DFT results

the aqueous cleavage of the Si-Cl bond of Si(SiH3)3-Cl (a cluster model of silicon after a halogen's etch) by OH⁻, 6 further explicit waters, etchant at 1 mol/L, direct path with no adduct; PBE0-D3(BJ)/SMD//B3LYP-D4 (remark: this method missed its lab check; no saddle was found, so a constrained structure stands in for it); Gibbs energy of the transition state relative to the separated reactants (Si-O forms, Si-Cl breaks and H transfer, 25 °C): 30.6 kJ/mol
TiSi2 (Fddd), free-standing 1.57 nm diameter [100] nanowire, with a the shortest axis and c the longest, 66 atoms per repeat, as Ti22Si44; PBEsol on rescaled r2SCAN geometries (remark: partly reconstructed from the ideal cut); density of states at the Fermi level: 0.463 states/(eV atom)